Computed values

Calculations on H interstitial near the amorphous Hf0.5Zr0.5O2/amorphous SiO2 interface (1.3 Å inside a-SiO2 from interface 1, coordinated by 1 O (q = +1) or 1 Si (q = -1)) with TASK (remark: one site in one model; a metastable level in HSE06; the H stays a proton, with its electrons on the stack's own atoms; its depth differs with its charge; the same calculation in HSE06 missed its lab check) yield a thermodynamic charge-state transition energy (0/-1) measured from the valence band top of amorphous Hf0.5Zr0.5O2 of 1.50 eV.
With optB88-vdW//rev-vdW-DF2, we obtain for the reaction Zn(C2H5)(acac)* → Zn(C2H5)* + acac* on Ni(111) (acac: acetylacetonate) (remark: this method puts whole depositions too far uphill) a surface reaction energy ΔE, each adsorbate in its own cell of -0.10 eV.
Calculations on a-In-Ga-Zn-O (In:Ga:Zn = 2:1:3) containing an O_i defect (at a site where it rests at charge 0 as a peroxide ion, with O bonded to Zn at 1.90 Å, Zn at 2.05 Å, and O bonded to Zn at 2.08 Å, Zn at 2.12 Å, In at 2.14 Å, Fermi level at the conduction band minimum, against ½O2) with DD-PBE0 (remark: a learned potential made the glass; not checked against measurements, and a related check on crystals missed; a single hole may be bound too weakly; one site in one model) yield an E_f (q = -1) of -0.33 eV.
With GGA-PBEsol, we obtain for Er on In's site in zinc-blende InAs (space group F-43m) (neutral) (remark: the host's gap nearly or wholly closes in this functional) a stretching force constant between erbium and each of its 4 nearest arsenic atoms of 6.0 eV/Å².
Calculations on a shorted capacitor of tetragonal (P4mm) PbTiO3 (001) between Ir(001) electrodes (17 cation planes thick, ending in TiO2, fcc Ir strained to fit the film, abrupt single-domain model, at the interface that the polarization points away from) with r2SCAN+rVV10 (remark: not checked against measurements) yield an area-normalised count of contacts from film oxygen to electrode iridium of 13.3 per nm², a minimum d(O–Ir) across the interface (film O, electrode Ir) of 2.04 angstrom, an average O(film)–Ir(electrode) contact distance of 2.04 angstrom, an area-normalised count of contacts from film titanium to electrode iridium of 26.6 per nm², a minimum d(Ti–Ir) across the interface (film Ti, electrode Ir) of 2.98 angstrom and an average Ti(film)–Ir(electrode) contact distance of 2.98 angstrom.
With r2SCAN-D4//ωB97X-D3(BJ), we obtain for the dissociation of AsOF3 into AsF3 and O in the gas phase (remark: not checked against measurements) a bond dissociation energy D_0 of 2.86 eV.
With GGA-PBEsol, we obtain for the band of the bend of OH bonded to Si (mixed with the Si-O stretch of OH bonded to Si; motion of the slab's own bonds; the higher in wavenumber of 2 such; one mode per cell) at the reacting site before the step O-H* + O-Hf(NEtMe)3* → (O)2Hf(NEtMe)2* + HNEtMe (earlier: Hf(NEtMe)4 binds at O-H and loses NEtMe as HNEtMe) on amorphous SiO2 with a surface OH density of 4.1 nm⁻² (cell area 1.5 nm²) (remark: not checked against measurements; one small patch, and a learned potential made the glass; rough, from few k-points) an IR intensity per cell summed over both in-plane directions of 3.4 km/mol.
With r²SCAN, we obtain for near-interfacial V_O in an amorphous Al2O3/InGa3Zn2O8 bilayer, both layers amorphous (d = 2.8 Å from interface 2 into a-InGa3Zn2O8, first shell 3 Ga / 1 Zn) (remark: one site in one model; a metastable level in HSE06; the glass itself may hold the carrier; the same calculation in HSE06 missed its lab check) a thermodynamic charge-state transition energy (+1/0) measured from the valence band top of amorphous InGa3Zn2O8 of 1.61 eV.